Calculated properties

Task: estimate the r2SCAN+rVV10 result for RbSb2 (C2/m) (600 K).
Answer: ω at 50% κph accumulation 28 cm⁻¹ and ω at 90% κph accumulation 69 cm⁻¹